Calculated properties

r2SCAN+U gives CuCdO2 in C2/m (temperature: 300) (remark: without scattering by spins) a lattice thermal conductivity along the most conductive direction at 300 K (BTE, r2SCAN+U) of 16.42 W/mK, a κl,avg (300 K, isotopically pure, BTE, r²SCAN+U) of 12.29 W/mK, a r2SCAN+U phonon thermal conductivity in the a direction at 300 K from Boltzmann transport theory of 9.26 W/mK, a r2SCAN+U phonon thermal conductivity in the b direction at 300 K from the Boltzmann transport equation of 16.42 W/mK and a κL along c at 300 K (r2SCAN+U, phonon BTE) of 9.55 W/mK.